DFT results

[RPBE//r2SCAN+rVV10] TiN(111), with a full layer of O in the places of the next N, and H on one O in three, carrying the product of Ru(chd)(CO)3 → Ru(chd)(CO)2* + CO, reaction Ru(chd)(CO)2* + H2 → RuH(CO)2(chd·H)* (and then RuC8H10O2 leaves to the gas), 0.93 nm² surface unit cell (remark: not checked against measurements): adsorbed-product state energy with respect to the isolated reactants = -0.60 eV, energy of the separated products relative to the separated reactants = -0.78 eV, reaction energy for desorption of the gaseous product = -0.18 eV
[ωB97M-V//r2SCAN+rVV10] Si(100)-(2×1), with one H on each dimer atom, carrying the product of Si-H* + Ru(C6H6)(chd) → Si-Ru(C6H6)(chd·H)*, reaction Ru(C6H6)(chd·H)* + H2 → Ru(chd·H)(H2)* + C6H6 (with the co-reactant's H-H bond parted), 1.18 nm² surface unit cell (remark: not checked against measurements): energy of the separated products relative to the separated reactants = 0.08 eV
[rev-vdW-DF2//r2SCAN+rVV10] clean Cu(111), reaction Ta(NtBu)(NMe2)3 → Ta(NtBu)(NMe2)2* + NMe2* (Ta(NtBu)(NMe2)3 = (tert-butylimido)tris(dimethylamido)tantalum) at a full inhibitor layer of butanethiol (bound by BuSH → C4H9S* + ½ H2; 6.1 per nm²), 1.48 nm² surface unit cell (remark: not checked against measurements; a product has no bond to the surface, and might desorb; a surface atom is drawn up, over an unknown barrier; includes a rearrangement of the surface): adsorbed-product state energy with respect to the isolated reactants = 1.28 eV
[rev-vdW-DF2//r2SCAN+rVV10] disordered RuO2 layer on Ru(0001), with 3.8 OH per nm² (a model of ruthenium's native oxide), carrying the product of O-H* + MoF6 → O-MoF5* + HF, reaction MoF5* + H2 → MoHF4* + HF, 1.57 nm² surface unit cell (remark: not checked against measurements; its electronic state is in doubt; one patch of a glass that a learned potential made; the precursor's own reaction is doubtful; the product isn't quite the equation's): adsorbed-product state energy with respect to the isolated reactants = 1.09 eV, energy of the separated products relative to the separated reactants = 1.13 eV
[HSE06-D3(BJ)//r2SCAN+rVV10] methylated amorphous SiO2 with 2.8 × 10¹⁴ Si-CH3/cm² and 1.4 × 10¹⁴ OH/cm² (SiOCH model), reaction [C2H3O2]* + CoCp(CO)2 → [C2H3O2]Co(C5H5)(CO)* + CO (CoCp(CO)2 = dicarbonyl(cyclopentadienyl)cobalt) at a full inhibitor layer of acetic acid (bound by AcOH + OH* → C2H3O2* + H2O; 0.7 per nm²), 1.45 nm² surface unit cell (remark: not checked against measurements; one patch of a glass that a learned potential made; the slab may have a lower form): adsorbed-product state energy with respect to the isolated reactants = 1.07 eV, energy of the separated products relative to the separated reactants = 1.25 eV
[HSE06-D3(BJ)//r2SCAN+rVV10] amorphous HfO2 with 6.7 F per nm², reaction [C4H9S]* + MoO2Cl2 → Cl* + [C4H9S]MoO2Cl at a full inhibitor layer of butanethiol (bound by BuSH + F* → C4H9S* + HF; 4.2 per nm²), 1.19 nm² cell (remark: not checked against measurements; one patch of a glass that a learned potential made; the slab has a lower form): adsorbed-product state energy with respect to the isolated reactants = -1.03 eV, energy of the separated products relative to the separated reactants = 0.48 eV
[HSE06-D3(BJ)//r2SCAN+rVV10] hydroxylated wz-ZnO(0001) slab with a bridging OH surface density of 5.6 nm⁻², reaction Ru(EtCp)2 → Ru(EtCp)* + EtCp* (Ru(EtCp)2 = bis(ethylcyclopentadienyl)ruthenium), 1.08 nm² surface unit cell (remark: not checked against measurements; the polar slab has an unscreened field): adsorbed-product state energy with respect to the isolated reactants = -0.83 eV
[optB88-vdW//r2SCAN+rVV10] bare cubic TaN(100), distorted, reaction SiMe3(NMe2) → SiMe3* + NMe2* (SiMe3(NMe2) = (dimethylamino)trimethylsilane), 1.54 nm² cell (remark: not checked against measurements; a structure isn't fully relaxed; its electronic state is in doubt; the ideal slab's distortion is peculiar to this cell): adsorbed-product state energy with respect to the isolated reactants = -1.33 eV
[HSE06-D3(BJ)//r2SCAN+rVV10] dimerized (100) face of Si0.5Ge0.5 (2×1 reconstruction, every dimer atom singly H-terminated), reaction Ge-H* + GeCl4 → Ge-Cl* + GeHCl3, 1.22 nm² surface unit cell (remark: not checked against measurements; one random arrangement of the alloy): adsorbed-product state energy with respect to the isolated reactants = -0.72 eV, energy of the separated products relative to the separated reactants = -0.30 eV, reaction energy for desorption of the gaseous product = 0.42 eV
[rev-vdW-DF2//r2SCAN+rVV10] β-Si3N4(0001) with 6.0 OH and 6.0 NH per nm², carrying the product of O-H* + Mo(PhEt)2 → O-Mo(PhEt)(PhEt·H)*, reaction Mo(PhEt)(PhEt·H)* + H2 → Mo(PhEt·H)(H2)* + PhEt (with the co-reactant's H-H bond parted), 1.50 nm² cell (remark: not checked against measurements; the reference surface relaxed to a lower form; the slab has a lower form; the surface rearranged as it relaxed): energy of the separated products relative to the separated reactants = 0.36 eV
[optB88-vdW//r2SCAN+rVV10] bare Mo(110), reaction C11H19O2* + H2 → Hthd + H* at a full inhibitor layer of 2,2,6,6-tetramethyl-3,5-heptanedione (enol) (bound by Hthd → C11H19O2* + ½ H2; 1.3 per nm²), 1.54 nm² cell (remark: r2SCAN+rVV10 missed its lab check on layers' densities and losses): adsorbed-product state energy with respect to the isolated reactants = 0.30 eV, energy of the separated products relative to the separated reactants = 2.92 eV, reaction energy for desorption of the gaseous product = 2.62 eV
[r2SCAN+rVV10] bare Ru(0001), reaction HfCp2Me2 → C12H15Hf* + H* (by C-H scission; HfCp2Me2 = bis(cyclopentadienyl)dimethylhafnium) at a full inhibitor layer of bis(dimethylamino)dimethylsilane (bound by SiMe2(NMe2)2 → SiC6H17N2* + ½ H2; 1.9 per nm²), 1.57 nm² cell (remark: not checked against measurements; the inhibitors move aside, over an unknown barrier): adsorbed-product state energy with respect to the isolated reactants = -0.16 eV
[optB88-vdW//r2SCAN+rVV10] non-crystalline Ta2O5 with 4.7 OH nm⁻², on which O-H* + MoOCl4 → O-MoOCl3* + HCl has taken place, reaction MoOCl3* + H2 → MoHOCl2* + HCl, 1.27 nm² surface unit cell (remark: not checked against measurements; one patch of a glass that a learned potential made; the precursor's own reaction is doubtful; the slab has a lower form): adsorbed-product state energy with respect to the isolated reactants = 0.64 eV, energy of the separated products relative to the separated reactants = 1.10 eV, reaction energy for desorption of the gaseous product = 0.46 eV
[r2SCAN+rVV10] amorphous TiO2 with 4.1 OH per nm² after the reaction O-H* + Mo(PhEt)2 → O-Mo(PhEt)(PhEt·H)*, reaction Mo(PhEt)(PhEt·H)* + H2 → MoH(PhEt)* + PhEt·H2, 1.46 nm² surface unit cell (remark: not checked against measurements; one patch of a glass that a learned potential made; other bonds change too; the precursor's own reaction is doubtful): adsorbed-product state energy with respect to the isolated reactants = 0.52 eV, energy of the separated products relative to the separated reactants = 1.37 eV, reaction energy for desorption of the gaseous product = 0.85 eV
[rev-vdW-DF2//r2SCAN+rVV10] amorphous WO3 with 4.1 OH per nm² (a model of tungsten's native oxide), carrying the product of O-H* + Mo(cht)(CO)3 → O-Mo(CO)3(cht·H)*, reaction Mo(CO)3(cht·H)* + H2 → MoH(CO)3(cht·H)* + H* (with that H on an atom that held the fragment), 1.46 nm² cell (remark: not checked against measurements; a product has no bond to the surface, and might desorb; one patch of a glass that a learned potential made; other bonds change too; the precursor's own reaction is doubtful): adsorbed-product state energy with respect to the isolated reactants = 0.06 eV
[r2SCAN+rVV10] a-Al2O3 with a surface OH coverage of 7.2 per nm², reaction Ru(dmpd)2 → Ru(dmpd)* + dmpd* (Ru(dmpd)2 = bis(2,4-dimethylpentadienyl)ruthenium), 2.22 nm² surface unit cell (remark: not checked against measurements; one patch of a glass that a learned potential made; other bonds change too; the slab has a lower form): reaction energy to the adsorbed products relative to the separated reactants (annealed surface) = 1.07 eV